Computed values

La<sub>3</sub>Ir<sub>2</sub> [R-3] | r2SCAN | bulk modulus: 68 GPa